DFT results

MgZr3Co2 (P4/mmm) by hybrid DFT (HSE06) -> net magnetization 0.5 Bohr magnetons per atom